Crystal	Case	Method	Remark	Formation energy E_f of the defect with charge 0 for a Fermi level at the top of the valence band [eV]
AlSb	C-for-Sb substitution (CSb), growth conditions chosen to minimise the dopant's formation energy, chemical potentials of 0 eV (C) and -0.09 eV (Sb) referenced to the elements	r²SCAN+rVV10 with HSE06 band edges + a hydrogenic model with r²SCAN's band mass	not checked against measurements	2.39